Crystal, Space group, Functional, States at the Fermi level [per eV per atom]
Mg2RhZn, #6, r2SCAN meta-GGA, 0.30